DFT results

1. cubic Fe3 Pt1 (space group Pm-3n): PBEsol+DMFT largest lasting moment of a d shell in the paramagnet 2.419 μB, largest instantaneous moment of a d shell 2.705 μB